Computed values

Crystal, Symmetry, Case, Method, Remark, Surface energy γ [J/m2]
HfTa2Nb2, R-3m, "(0001) surface, 9.5 Å film", r2SCAN, -, 2.72
ordered Hg0.4Zn0.6Se0.6Te0.4, "R3m, no. 160", "(11-20) face, film thickness 6.3 Å", PBEsol, -, 0.25
ordered PbSe0.6Te0.4, "Immm, no. 71", "(010) face, film thickness 9.4 Å", PBEsol, -, 0.25
rhombohedral barium bismuthate, "R-3, no. 148", "(10-10) face, film thickness 3.6 Å", r2SCAN, -, 0.71
MgYPd4Sn2, "R-3m, no. 166", "(10-10) face, film thickness 6.7 Å", HSE06, doubtful: it includes the strain energy of another functional's geometry, 1.24
RbMnSe2, "I-4m2, no. 119", "(100) face, film thickness 3.9 Å", N12, doubtful: it includes the strain energy of another functional's geometry, 0.29
BaAu2GaGe, "P4/nmm, no. 129", "(100) face, film thickness 9.2 Å", TM, doubtful: it includes the strain energy of another functional's geometry, 0.95
Ba3NF3, "P21/m, no. 11", "(010) face, film thickness 4.0 Å", LDA, doubtful: it includes the strain energy of another functional's geometry, 0.65
Au8CuGe2, "C2/m, no. 12", "(010) face, film thickness 10.6 Å", PBEsol, -, 0.99
Ti2Ta, "P6/mmm, no. 191", "(10-11) face, film thickness 9.1 Å", EAM (force field), "doubtful: the cells may differ in a second way, such as a distortion that only some of them made, so their differences needn't come from the stated change", 1.39
RuPt, "P4/mmm, no. 123", "(110) face, film thickness 5.7 Å", r2SCAN+rVV10, doubtful: it includes the strain energy of another functional's geometry, 2.95
LaIrGe2Si, I4mm, "(100) surface, 6.6 Å film", r2SCAN+SOC, -, 1.14
LuScO3, P63/mmc, "(11-20) surface, 3.5 Å film", SevenNet-l3i5+D3(BJ) (machine-learned potential), -, 1.31
TaCo2Al5, "I4/mmm, no. 139", "(100) face, film thickness 7.8 Å", EAM (force field), -, 1.21
Ti3In2, "R-3m, no. 166", "(10-11) face, film thickness 7.8 Å", r2SCAN, doubtful: it includes the strain energy of another functional's geometry, 1.47
Ta2Au, "Fmmm, no. 69", "(100) face, film thickness 9.1 Å", MS-PBEl, doubtful: it includes the strain energy of another functional's geometry, 2.43
Hf4CN, Cmmm, "(010) surface, 7.5 Å film", MACE-MPA-0 (machine-learned potential), -, 1.96
Pt3Cu4, "R3m, no. 160", "(11-20) face, film thickness 5.3 Å", r2SCAN, -, 2.02
Al4NP3, "R3m, no. 160", "(11-20) face, film thickness 3.7 Å", r2SCAN, -, 0.52
MgVO3, Cmcm, "(110) surface, 4.7 Å film", PET-OMat-S (machine-learned potential), -, 1.21
Sr2LaF8, Immm, "(001) surface, 18.2 Å film", vdW-DF3-opt2, doubtful: it includes the strain energy of another functional's geometry, 0.76
YBO2Se, "Cmc21, no. 36", "(100) face, film thickness 5.6 Å", HSE06, -, 0.39
MnPbTeO6, "P312, no. 149", "(11-20) face, film thickness 7.7 Å", PBEsol, not the ground state, 1.07
CaLa2Ni4Ga2, "C2/m, no. 12", "(001) face, film thickness 8.0 Å", PET-OMat-S (machine-learned potential), -, 0.86
tetragonal thallium monosulfide, "I4/mcm, no. 140", "(101) face, film thickness 10.2 Å", LDA, doubtful: it includes the strain energy of another functional's geometry, 0.39
CuGe2P3, "Cc, no. 9", "(010) face, film thickness 11.3 Å", PBEsol, -, 0.90
MgLaY, "I4mm, no. 107", "(100) face, film thickness 7.5 Å", PET-MAD-S 1.6 (machine-learned potential), -, 0.91
ordered Mg0.2Cd0.4Hg0.4S, "I-4m2, no. 119", "(100) face, film thickness 4.1 Å", LDA, doubtful: it includes the strain energy of another functional's geometry, 0.49
ordered Mg0.4Cd0.6Se0.6Te0.4, "R3m, no. 160", "(11-20) face, film thickness 6.6 Å", r2SCAN, -, 0.37
KScSeTe, "R3m, no. 160", "(11-20) face, film thickness 8.2 Å", PBEsol, -, 0.44
zinc(II) oxide, "I4cm, no. 108", "(110) face, film thickness 13.5 Å", r2SCAN, -, 1.08
HgTl4S2, P-1, "(100) surface, 3.9 Å film", PBEsol, -, 0.23